DFT results

We ran r2SCAN on a free-standing [2-1-10] NW (diameter 1.18 nm) of hexagonal tantalum disilicide [P6222, hexagonal] (36-atom Ta12Si24 repeat unit) (remark: partly reconstructed from the ideal cut; magnetic here, unlike the bulk, perhaps spuriously) and found that its density of states at the Fermi level is 0.336 states/(eV atom).
When the gas-phase reaction WBr3Cl2 + HCl → WBr2Cl3 + HBr is calculated with PW6B95-D3(BJ)//ωB97X-D3(BJ) (remark: the same calculation in ωB97M-V missed its lab check on activation energies; strong spin-orbit coupling is left out), the activation enthalpy at 298 K (from separated reactants, doublet path) is 6.9 kJ/mol.
When an O atom (neighbours Zn at 1.87 Å (which has 4 O), In at 2.00 Å (4 O), In at 2.16 Å (6 O)) in low-density a-InGaZnO4 model with ρ = 5.24 g·cm⁻³ (melt-quench model no. 7, without defects, 1 eV smearing, energy calibration from the experimental ZnO peak position) is calculated with r²SCAN with a full core hole (remark: not checked against measurements; a learned potential made the glass), the peak cross-section of the O K-edge absorption (1st of 4 peaks) is 0.52 Mb, the peak cross-section of the O K-edge absorption (2nd of 4 peaks) is 0.85 Mb, the peak cross-section of the O K-edge absorption (3rd of 4 peaks) is 0.72 Mb and the peak cross-section of the O K-edge absorption (4th of 4 peaks) is 0.41 Mb.
When As_Si at the 90° Shockley partial in cubic silicon [Fd-3m, cubic] (Burgers vector 1/6⟨112⟩, line along ⟨110⟩, glide plane (111), core structure: glide set, with the single-period reconstruction, one defect per 15.4 Å of line) is calculated with r2SCAN, the distance from As to its nearest atom (in the bulk, charge +1) is 2.42 Å and the Löwdin charge of As (in the bulk, charge +1) is 0.04 e.
When dissolved Mg in Re [P63/mmc] is calculated with PBEsol on r²SCAN geometries (remark: the same calculation in r2SCAN missed its lab check on differences between solutes), the equilibrium activation energy of diffusion by vacancies, from its most stable site is 5.00 eV.
We ran PBEsol on Cu diffusion in the Ir bulk (remark: the same calculation in r2SCAN missed its lab check) and found that its migration barrier of the pair of substitutional Cu and a vacancy on Ir sites is 2.46 eV.
We ran LAK on r²SCAN geometries on an In atom (bonded to 6 O; 3.88 Å from the defect) at interstitial H (charge +1; as a hydroxyl; nearest metals In at 2.6 Å, In at 2.8 Å, In at 2.9 Å, In at 2.9 Å and In at 3.1 Å) in amorphous In-Zn-O with In:Zn = 5:1 (remark: such values missed their lab check, which had only other elements; a learned potential made the glass) and found that its quadrupole coupling C_Q of ¹¹⁵In is 110 MHz.
When a bilayer of PtSSe (Se-Pt-S from the bottom) on H-MoTe2 in AbA AbC stacking (registry given bottom first, anions in caps, strained to a shared lattice constant a) is calculated with rev-vdW-DF2 (remark: not checked against measurements), the electrostatic potential step (vacuum above minus below) is -792.9 mV.
When the Ga–vacancy complex (Ga_Zn–v_O) in wurtzite zinc oxide [P63mc, hexagonal] (net spin moment: 0 μB for charge +3, 1 μB for charge +2, metastable defect configuration for charge +3) is calculated with HISS (remark: one charge is never the lowest (negative U); the pair isn't bound at some charges; such values missed their lab check), the relaxation energy (charge +3, from the geometry of charge +2) is 1.45 eV, the Huang Rhys factor (charge +3, from the geometry of charge +2) is 75, the effective phonon energy (charge +3, along the +3/+2 configuration coordinate) is 17 meV and the effective phonon energy (charge +2, along the +3/+2 configuration coordinate) is 21 meV.
When interstitial O in amorphous In2O3 (at a site where it rests at charge 0 as a peroxide ion, with O bonded to In at 2.20 Å, In at 2.49 Å, In at 2.58 Å, In at 2.65 Å, and O bonded to In at 2.21 Å, In at 2.27 Å, In at 2.31 Å, Fermi level at the conduction band minimum, against ½O2) is calculated with DD-PBE0 (remark: a learned potential made the glass; not checked against measurements, and a related check on crystals missed; one site in one model), the formation energy (charge -2) is -0.71 eV.
We ran transition-state theory on r²SCAN+rVV10 on the etch step (*Ge)GeH2F + HCl(g) → *GeH + GeH2ClF(g) (HCl breaking the last Ge-Ge back bond) on Ge(111) surface with each topmost Ge atom bonded to one H atom (1.25 nm² surface cell) (remark: this method missed its lab check on barriers) and found that its log10 of the rate of crossing the barrier in s⁻¹ (from the gas at 1 Torr, per free site, 25 °C) is -14.7, its log10 of the rate of crossing the barrier in s⁻¹ (from the gas at 1 Torr, per free site, 250 °C) is -7.2, its log10 of the rate of crossing the barrier in s⁻¹ (from the gas at 1 Torr, per free site, 600 °C) is -3.1, its log10 of the rate constant of crossing the barrier in s⁻¹ (from the adsorbed state, 25 °C) is -10.1, its log10 of the rate constant of crossing the barrier in s⁻¹ (from the adsorbed state, 250 °C) is -0.7 and its log10 of the rate constant of crossing the barrier in s⁻¹ (from the adsorbed state, 600 °C) is 4.3.
When (Sr, W)-codoped t-Hf0.5Zr0.5O2 (P42/nmc) with dopants on 3.12% and 3.12% of cation sites, respectively (zero pressure, one Hf15Zr15SrWO64 SQS) is calculated with r²SCAN+rVV10, the effective coordination number of Sr is 7.9, the mean bond length of Sr is 2.423 Å, the effective coordination number of Hf is 6.5, the mean bond length of Hf is 2.136 Å, the effective coordination number of Zr is 6.6 and the mean bond length of Zr is 2.148 Å.